Compound & Symmetry & Method & E$_{form}$ [eV/atom] \\
\hline
orthorhombic Co$_2$Fe$_4$TeSe$_5$ & Pmm2, no. 25 & DFT (r2SCAN) & -0.33 \\
orthorhombic TlAuS & Pmma, no. 51 & DFT (r2SCAN) & -0.33 \\